## Ta2NbVO10 in Amm2, #38, neutral vanadium interstitial, 28-site supercell
DFT (PBEsol) results
total spin magnetic moment of the cell: 5 μB
max. atomic spin moment ms: 1.657 μB

## HfZr2Rh2NiAl3 in Cm, #8, neutral Al monovacancy (site 1 of 2), 27-site supercell, all Δμ = 0 relative to the elemental phases
DFT (PBEsol) results
energy of formation: 2.88 eV

## W3ReSe4Te4 in Imm2, #44
optB88-vdW results
density of states N(E) averaged over approximately EF ± 0.4 eV: 0.223 states/eV per atom

## Be2SnSiP4(100) surface in I-4, #82, slab thickness = 7.8 Å
SCAN+rVV10 results
work function: 5.09 eV

## Fe2P-type Pd2Ge, Pb at the Pd position (11-fold site), 16.7% Pb-doped
DFT (PBEsol) results
density of states N(E) averaged over approximately EF ± 0.4 eV: 0.360 states/eV per atom

## GeSb3Se6 in P1, #1
HSEsol results
density of states N(E) averaged over approximately EF ± 0.4 eV: 0.266 states/eV per atom

## Fe5B2Si in I4/mcm, #140, Ag at the Si position, 1 of 4 replaced
r2SCAN meta-GGA results
density of states N(E) averaged over approximately EF ± 0.4 eV: 0.496 states/eV per atom
spin polarisation near the Fermi level: -35.28 %
total spin magnetic moment of the cell: 46.28 μB
max. atomic spin moment ms: 2.643 μB

## Hf2As in P31m, Pb substituting for As (site 1 of 2), 1 in 9
r2SCAN meta-GGA results
substitution energy: 2.90 eV